Simulation summary

monoclinic MgYCu (C2/m), point defect Cd_Mg, 1 in 12 by HSE => substitutional energy -0.38 eV